Simulation summary

Within r2SCAN meta-GGA, Au solute at the Σ11 (332)/[1-10] symmetrical tilt grain boundary of bcc Mo (1 solute atom per 0.93 nm²) (remark: this method missed its lab check) is found to have a segregation energy from a substitutional site in bulk Mo (negative if bound) (most stable site) of -1.42 eV.